We ran DFT-r2SCAN on a neutral Ga-on-Y antisite in Y4PdGa12 (space group Im-3m) (34-atom cell) and found that its average outward movement of the atoms coordinating the defect site is -0.081 Å and its largest displacement of a host atom is 0.118 Å. When a neutral P vacancy (V_P) in ScAgP2O7 (space group C2, #5) (calculated in a cell of 33 atoms) is calculated with DFT-PBEsol, the total spin magnetic moment of the cell is 3 μB and the largest local magnetic moment (spin contribution) is 0.513 μB.